Simulation summary

According to ωB97M-V/SMD//B3LYP-D4, Zn(OH)(H2O)2-OZn(OH)(H2O)2(aq) (before any attack on the bond shown by the dash, its lowest tautomer has a proton moved) has a WBI(Zn–O_leaving) of 0.16, an intrinsic atomic orbital partial charge on the central zinc atom of 1.54 e, an IAO partial charge of the leaving oxygen atom of -1.17 e, an ε_HOMO of -10.229 eV and an ε_LUMO (orbital may be diffuse) of 0.430 eV.